Task: estimate the DFT-r2SCAN result for Cu5Ge2 in Cmcm.
Answer: intraband plasma frequency 7.24 eV, Fermi-surface rms average of vF 9.03 ×10⁵ m/s, product of resistivity and mean free path 8.73 ×10⁻¹⁶ Ω m², ωp,min 5.92 eV, largest principal value of ωp 7.98 eV and ρ × λ (best axis) 7.29 ×10⁻¹⁶ Ω m²

Q: What does DFT-r2SCAN give for Au2Mg7 in P-3m1?
A: The second-order elastic constant C11 is 98.8 GPa, the second-order elastic constant C12 is 63.6 GPa, the second-order elastic constant C13 is 23.0 GPa, the second-order elastic constant C33 is 101 GPa, the second-order elastic constant C44 is 18.8 GPa and the second-order elastic constant C14 is 8.0 GPa.